Calculated properties

r²SCAN gives BaCa6V4O17 [R-3m] a conduction-band effective mass parallel to the ab plane of 29 m_0. r²SCAN predicts that SmFe2Ge2 [I4/mmm] has an incompressibility of 111 GPa.